{"formula": "tetragonal BaIrPtGe2", "sg": "P4/nmm", "xc": "DFT-r2SCAN", "net magnetic moment [μB per atom]": 0.00}
{"formula": "Sc2CO", "sg": "R-3m", "xc": "DFT-r2SCAN", "net magnetic moment [μB per atom]": 0.00}
{"formula": "tetragonal La2Au3Zn3Sb2", "sg": "P-4m2", "xc": "DFT-r2SCAN", "net magnetic moment [μB per atom]": 0.00}
{"formula": "hexagonal KAuTe", "sg": "P6_3/mmc", "xc": "HSE06+D3", "net magnetic moment [μB per atom]": 0.00}
{"formula": "tetragonal LaPtZnSi2", "sg": "I4mm", "xc": "DFT-r2SCAN", "net magnetic moment [μB per atom]": 0.00}
{"formula": "monoclinic Tl3WO3F3", "sg": "Pc", "xc": "r²SCAN+rVV10", "net magnetic moment [μB per atom]": 0.00}
{"formula": "half-Heusler LiMgAs", "xc": "DFT-r2SCAN", "net magnetic moment [μB per atom]": 0.00}
{"formula": "rhombohedral Yb3Ni2Si2", "sg": "R-3m", "xc": "DFT-r2SCAN", "net magnetic moment [μB per atom]": 0.07}
{"formula": "orthorhombic CsAlSeI2", "sg": "Pnma", "xc": "DFT-PBE", "net magnetic moment [μB per atom]": 0.00}
{"formula": "Mn3CrO6", "sg": "C2/m", "xc": "r²SCAN+U", "remark": "the magnetic order is undecided", "net magnetic moment [μB per atom]": 0.55}
{"formula": "RbSnAsSe3", "sg": "Cm", "xc": "r²SCAN+rVV10", "net magnetic moment [μB per atom]": 0.00}
{"formula": "orthorhombic K2CdO2", "sg": "Pbcn", "xc": "DFT-PBE", "net magnetic moment [μB per atom]": 0.00}